DFT results

the aqueous reaction CH3C(O)OOH + GeH(GeH3)2(SiH3) → CH3COOH + GeH(GeH3)2(OSiH3) (undissociated molecules at 1 mol/L in pure water, no explicit solvent) was studied in ωB97M-V/SMD//B3LYP-D4 (remark: checked against only a few measurements), where its Gibbs energy of reaction at 25 °C equals -418.2 kJ/mol and its electronic energy of reaction equals -423.3 kJ/mol.

Within ωB97M-V/SMD//B3LYP-D4, the aqueous-phase reaction HF + Si(CH₃)₃(NHSi(NH₂)₃) → Si(CH₃)₃(NH₂) + SiF(NH₂)₃ (1 M undissociated species in pure water, implicit solvent only) (remark: checked against only a few measurements; the continuum hydrates HF too weakly) is found to have a Gibbs energy of reaction at 25 °C of -88.1 kJ/mol and an electronic energy of reaction of -71.6 kJ/mol.

Within ωB97M-V/C-PCM//B3LYP-D4, the aqueous-phase reaction HF + Si(OH)(CH₃)₂(OSi(OH)₃) → SiF(OH)(CH₃)₂ + Si(OH)₄ (1 M undissociated species in pure water, implicit solvent only) (remark: checked against only a few measurements) is found to have a Gibbs energy of reaction at 25 °C of -36.4 kJ/mol.

the aqueous-phase reaction between H₂O and SiH₂(OH)(SiH₂F) forming SiH₃F and SiH₂(OH)₂ (1 M undissociated species in pure water, implicit solvent only) was studied in ωB97M-V/SMD//B3LYP-D4 (remark: checked against only a few measurements), where its Gibbs energy of reaction at 25 °C equals -127.8 kJ/mol and its electronic energy of reaction equals -114.4 kJ/mol.

the aqueous reaction H3FO6Si4 (SMILES F[Si]12O[SiH]3O[SiH](O[SiH](O3)O1)O2) + H2O → H5FO7Si4 (SMILES O[SiH]1O[SiH]2O[SiH](O1)O[Si](O)(F)O2) (1 M undissociated species in pure water, implicit solvent only) was studied in r2SCAN-D4/SMD//B3LYP-D4 (remark: checked against only a few measurements), where its Gibbs energy of reaction at 25 °C equals -66.3 kJ/mol.

the aqueous-phase reaction between HBr and In(OH)₂(PH₂)(H₂O) forming PH₃ and InBr(OH)₂(H₂O) (1 M undissociated species in pure water, implicit solvent only) was studied in ωB97M-V/SMD//B3LYP-D4 (remark: checked against only a few measurements), where its Gibbs energy of reaction at 25 °C equals -80.4 kJ/mol and its electronic energy of reaction equals -81.3 kJ/mol.

Within PBE0-D3(BJ)/SMD//B3LYP-D4, the aqueous reaction H2SO4 + Si(OH)2(OSiH3)2 → Si(OH)2(OSiH3)(OS(O)2(OH)) + SiH3(OH) (undissociated molecules at 1 mol/L in pure water, no explicit solvent) (remark: checked against only a few measurements) is found to have a Gibbs energy of reaction at 25 °C of 22.1 kJ/mol.

Within DLPNO-CCSD(T)/CBS//B3LYP-D4 plus ωB97M-V/SMD solvation, the aqueous reaction HF + SiH(OH)2(GeH3) → SiHF(OH)2 + GeH4 (undissociated molecules at 1 mol/L in pure water, no explicit solvent) (remark: checked against only a few measurements; the continuum hydrates HF too weakly) is found to have a Gibbs energy of reaction at 25 °C of -146.2 kJ/mol.

Within LC-ωPBE-D3(BJ)/SMD//B3LYP-D4, the aqueous reaction H2O2 + SiH(GeH3)2(SiH3) → H2O + SiH(GeH3)2(OSiH3) (undissociated molecules at 1 mol/L in pure water, no explicit solvent) (remark: checked against only a few measurements) is found to have a Gibbs energy of reaction at 25 °C of -470.2 kJ/mol.

Within PBE0-D3(BJ)/SMD//B3LYP-D4, the aqueous-phase reaction between HF and SiH₂Br(SiH₃) forming HBr and SiH₂F(SiH₃) (1 M undissociated species in pure water, implicit solvent only) (remark: checked against only a few measurements; the continuum hydrates HF too weakly) is found to have a Gibbs energy of reaction at 25 °C of -10.6 kJ/mol.

Within ωB97M-V/SMD//B3LYP-D4, the aqueous-phase reaction between H₂O and SiH(GeH₃)(SiH₃)₂ forming SiH(OH)(GeH₃)(SiH₃) and SiH₄ (1 M undissociated species in pure water, implicit solvent only) (remark: checked against only a few measurements) is found to have a Gibbs energy of reaction at 25 °C of -61.6 kJ/mol and an electronic energy of reaction of -44.7 kJ/mol.

Within DLPNO-CCSD(T)/CBS//B3LYP-D4 plus ωB97M-V/SMD solvation, the aqueous reaction H2O2 + Sn(OH)2(CH3)(OSn(OH)2(CH3)) → Sn(OH)3(CH3) + Sn(OH)2(CH3)(OOH) (undissociated molecules at 1 mol/L in pure water, no explicit solvent) (remark: checked against only a few measurements) is found to have a Gibbs energy of reaction at 25 °C of 4.6 kJ/mol.

the aqueous-phase reaction between H₂O₂ and Ge(OH)₃(SiH₃) forming H₂O and Ge(OH)₃(OSiH₃) (1 M undissociated species in pure water, implicit solvent only) was studied in r2SCAN-D4/SMD//B3LYP-D4 (remark: checked against only a few measurements), where its Gibbs energy of reaction at 25 °C equals -436.9 kJ/mol.

Within PBE0-D3(BJ)/SMD//B3LYP-D4, the aqueous reaction H3PO4 + GeCl(OH)3 → HCl + P(O)(OH)2(OGe(OH)3) (undissociated molecules at 1 mol/L in pure water, no explicit solvent) (remark: checked against only a few measurements) is found to have a Gibbs energy of reaction at 25 °C of 37.1 kJ/mol.

the transformation of H₃PO₄ plus Si(OH)₂(NHSiH₃)₂ into SiH₃(NH₂) plus Si(OH)₂(NHSiH₃)(OP(O)(OH)₂) under aqueous conditions (1 M undissociated species in pure water, implicit solvent only) was studied in PBE0-D3(BJ)/SMD//B3LYP-D4 (remark: checked against only a few measurements), where its Gibbs energy of reaction at 25 °C equals -29.2 kJ/mol.

Within LC-ωPBE-D3(BJ)/SMD//B3LYP-D4, the aqueous reaction HF + H15FSi10 (SMILES F[Si]12[SiH2][SiH]3[SiH2][SiH]([SiH2][SiH]([SiH2]3)[SiH2]1)[SiH2]2) → H16F2Si10 (SMILES F[Si]1(F)[SiH2][SiH]2[SiH2][SiH]([SiH3])[SiH2][SiH]([SiH2]2)[SiH2]1) (1 M undissociated species in pure water, implicit solvent only) (remark: checked against only a few measurements; the continuum hydrates HF too weakly) is found to have a Gibbs energy of reaction at 25 °C of -69.6 kJ/mol.

Within ωB97M-V/C-PCM//B3LYP-D4, the aqueous-phase reaction between H₂O₂ and InCl₂(PH₂)(H₂O) forming H₂O and InCl₂(OPH₂)(H₂O) (1 M undissociated species in pure water, implicit solvent only) (remark: checked against only a few measurements) is found to have a Gibbs energy of reaction at 25 °C of -276.4 kJ/mol.

Within PBE0-D3(BJ)/SMD//B3LYP-D4, the aqueous reaction HF + Si(SiH3)3(SiH2OH) → SiH2F(OH) + SiH(SiH3)3 (undissociated molecules at 1 mol/L in pure water, no explicit solvent) (remark: checked against only a few measurements; the continuum hydrates HF too weakly) is found to have a Gibbs energy of reaction at 25 °C of -115.4 kJ/mol.

the aqueous-phase reaction between Br₂ and SiH₂(SiH₃)₂ forming HBr and SiHBr(SiH₃)₂ (1 M undissociated species in pure water, implicit solvent only) was studied in ωB97M-V/SMD//B3LYP-D4 (remark: checked against only a few measurements), where its Gibbs energy of reaction at 25 °C equals -189.7 kJ/mol and its electronic energy of reaction equals -192.0 kJ/mol.

the formation of As(OH)₃ and Si(OH)₄ from H₂O and Si(OH)₃(OAs(OH)₂) in an aqueous medium (1 M undissociated species in pure water, implicit solvent only) was studied in LC-ωPBE-D3(BJ)/SMD//B3LYP-D4 (remark: checked against only a few measurements), where its Gibbs energy of reaction at 25 °C equals -6.8 kJ/mol.

Within ωB97M-V/SMD//B3LYP-D4, the aqueous-phase reaction between Cl₂ and SiF₂(SiH₃)₂ forming SiF₂Cl(SiH₃) and SiH₃Cl (1 M undissociated species in pure water, implicit solvent only) (remark: checked against only a few measurements) is found to have a Gibbs energy of reaction at 25 °C of -387.3 kJ/mol and an electronic energy of reaction of -388.9 kJ/mol.

the transformation of Si(NH₂)(NHSiH₃)₃ plus H₃PO₄ into NH₃ plus Si(NHSiH₃)₃(OP(O)(OH)₂) under aqueous conditions (1 M undissociated species in pure water, implicit solvent only) was studied in ωB97M-V/SMD//B3LYP-D4 (remark: checked against only a few measurements), where its Gibbs energy of reaction at 25 °C equals -36.8 kJ/mol and its electronic energy of reaction equals -54.8 kJ/mol.

the aqueous reaction HCl + [Si(OH)3(OIn(OH)3)]⁻ → Si(OH)4 + [InCl(OH)3]⁻ (undissociated molecules at 1 mol/L in pure water, no explicit solvent) was studied in LC-ωPBE-D3(BJ)/SMD//B3LYP-D4 (remark: checked against only a few measurements), where its Gibbs energy of reaction at 25 °C equals -73.1 kJ/mol.

the aqueous-phase reaction between H₂O and SiCl(OH)(OSiH₃)₂ forming HCl and Si(OH)₂(OSiH₃)₂ (1 M undissociated species in pure water, implicit solvent only) was studied in ωB97M-V/C-PCM//B3LYP-D4 (remark: checked against only a few measurements), where its Gibbs energy of reaction at 25 °C equals -18.8 kJ/mol.

Within ωB97M-V/C-PCM//B3LYP-D4, the formation of Si(OH)₄ and Zr(OH)₄ from H₂O and Zr(OH)₃(OSi(OH)₃) in an aqueous medium (1 M undissociated species in pure water, implicit solvent only) (remark: checked against only a few measurements) is found to have a Gibbs energy of reaction at 25 °C of 12.4 kJ/mol.

Within ωB97M-V/C-PCM//B3LYP-D4, the aqueous reaction SiF2(OSiH3)2 + H2O → SiH3(OH) + SiF2(OH)(OSiH3) (undissociated molecules at 1 mol/L in pure water, no explicit solvent) (remark: checked against only a few measurements) is found to have a Gibbs energy of reaction at 25 °C of 7.0 kJ/mol.

the aqueous-phase reaction between SiF₃(CH₃) and H₂O forming CH₄ and SiF₃(OH) (1 M undissociated species in pure water, implicit solvent only) was studied in LC-ωPBE-D3(BJ)/SMD//B3LYP-D4 (remark: checked against only a few measurements), where its Gibbs energy of reaction at 25 °C equals -76.2 kJ/mol.

the aqueous-phase reaction between H₂O and SiH(SiH₃)(OSiH₃)₂ forming Si(OH)(SiH₃)(OSiH₃)₂ and H₂ (1 M undissociated species in pure water, implicit solvent only) was studied in ωB97M-V/SMD//B3LYP-D4 (remark: checked against only a few measurements), where its Gibbs energy of reaction at 25 °C equals -91.7 kJ/mol and its electronic energy of reaction equals -81.0 kJ/mol.

Within LC-ωPBE-D3(BJ)/SMD//B3LYP-D4, the aqueous reaction H2SO4 + Ga(OH)2(OGa(OH)2(H2O))(H2O) → S(O)2(OH)(OGa(OH)2(H2O)) + Ga(OH)3(H2O) (1 M undissociated species in pure water, implicit solvent only) (remark: checked against only a few measurements) is found to have a Gibbs energy of reaction at 25 °C of -16.1 kJ/mol.

Within PBE0-D3(BJ)/SMD//B3LYP-D4, the aqueous-phase reaction between HOCl and Si(OH)₃(SiH₃) forming HCl and Si(OH)₃(OSiH₃) (1 M undissociated species in pure water, implicit solvent only) (remark: checked against only a few measurements) is found to have a Gibbs energy of reaction at 25 °C of -437.6 kJ/mol.

the aqueous reaction HF + In(OH)2(AsH2)(H2O) → AsH3 + InF(OH)2(H2O) (undissociated molecules at 1 mol/L in pure water, no explicit solvent) was studied in r2SCAN-D4/SMD//B3LYP-D4 (remark: checked against only a few measurements; the continuum hydrates HF too weakly), where its Gibbs energy of reaction at 25 °C equals -1.9 kJ/mol.

the formation of Si(OH)₄ and HfF(OH)₃ from HF and Si(OH)₃(OHf(OH)₃) in an aqueous medium (1 M undissociated species in pure water, implicit solvent only) was studied in ωB97M-V/C-PCM//B3LYP-D4 (remark: checked against only a few measurements), where its Gibbs energy of reaction at 25 °C equals -32.9 kJ/mol.